Compound & Symmetry & Theory & Result \\
\hline
Y2CuB2 & Cmmm & r2SCAN & mean Bader basin volume (Y) 15.2 Å³; mean Bader basin volume (Cu) 23.5 Å³; mean Bader basin volume (B) 13.2 Å³ \\
TiNbMo$_{6}$ & Amm2 & r2SCAN & mean Bader basin volume (Ti) 10.0 Å³; mean Bader basin volume (Nb) 14.6 Å³; mean Bader basin volume (Mo) 17.1 Å³ \\
Mg$_{2}$Ge & P4/nmm & r2SCAN & mean Bader basin volume (Mg) 7.2 Å³; mean Bader basin volume (Ge) 46.5 Å³ \\
Cu$_{6}$MnWSe$_{8}$ & P$\bar{4}$m2 & r2SCAN & mean Bader basin volume (Cu) 14.3 Å³; mean Bader basin volume (Mn) 11.5 Å³; mean Bader basin volume (W) 15.5 Å³; mean Bader basin volume (Se) 29.5 Å³ \\